Crystal	Symmetry	System	Method	Remark	Result
C40 chromium disilicide	P6₂22	substitutional Ru impurity at the Si site (RuSi), substituted fraction x = 1/18	r²SCAN	-	calculated electronic gap between occupied and empty levels 0.000 eV
MgBeCd2Te4	Cm	(010) surface, 6.6 Å film	MS1	doubtful: it includes the strain energy of another functional's geometry	E_surf 0.3 J/m2
NbPt₆Ni₂	-	(100)-cut slab, film thickness ~11 Å, plane indexed on the ordered lattice	r²SCAN	-	electronic DOS in a window of about ±0.2 eV centered on the Fermi energy 0.842 states/eV per atom
SrRuZnP	P4/nmm	(101) surface, 11.1 Å film	vdW-DF2	-	electronic DOS in a window of about ±0.2 eV centered on the Fermi energy 0.512 states/eV per atom
BaHg2	Imma	(110) surface, 6.5 Å film	r²SCAN	-	work function φ 2.8 eV
(010) Mg₂LaPt surface	Cmcm	5.2 Å thick layer	rev-vdW-DF2	doubtful	electronic DOS in a window of about ±0.2 eV centered on the Fermi energy 0.729 states/eV per atom
HfTa3C2	P-3m1	Na substituting for Hf, 16.7% Na	HISS	-	electronic DOS in a window of about ±0.4 eV centered on the Fermi energy 0.277 states/eV per atom
(100) YB surface	Cmcm	8.8 Å thick layer	HSE	-	calculated Eg 0.0 eV
HgSnS	P21/m	(010) surface, 11.9 Å film	PBEsol+D3	doubtful: the gap is so narrow that the bands may be crossed or inverted	calculated Eg 0.0 eV
RbNiBr3	P63/mmc	(11-20) surface, 7.2 Å film	r²SCAN+rVV10	not the ground state	net magnetization 0.4 μB per atom
Ta₄NbW₁₁	P4̄m2	neutral W vacancy (VW) (site 1 of 7), simulation box of 32 atoms	PBEsol+DMFT	-	largest screened d-shell local moment in the paramagnetic phase 0.000 μB; maximum equal-time d-shell moment 1.710 μB
TiGaF6	R-3	neutral Ti vacancy, 32-atom cell, from the pure elements	PET-OMat-S (machine-learned potential)	-	formation enthalpy 5.6 eV